Simulation summary

Compound; Symmetry; System; Method; Result; observed
KTaO₃ (potassium tantalum oxide); Pm-3m; -3.6% isotropic strain within the (001) plane; rSCAN; mean electron mass 0.39 electron masses; KTaO3 (Pm-3m): electron mass = 0.5 m_e (density-of-states, degenerate n-type, Schottky barrier tunnelling)
diamond cubic Si; Fd-3m; at 6 GPa; PBEsol; static permittivity 13.2; Si (diamond structure, Fd-3m) at ambient pressure: static permittivity = 11.9 (298 K)
CaMgO₂; R-3m; -; rigid-ion Morse (force field); volume 11.5 Å³ per atom; -
anatase-type zirconium oxide; -; -; PET-OMAD-S (machine-learned potential); lowest optical phonon at the zone centre (negative if imaginary) 119.7 cm⁻¹; -